Computed values

We ran r2SCAN on Ca5In2N4 (space group Cmce) and found that its field gradient Vzz (In) is 12.1 ×10²¹ V/m², its field gradient's asymmetry (In) is 0.57, its quadrupole coupling size (In) is 227 MHz and its highest NQR line (In) is 36.8 MHz.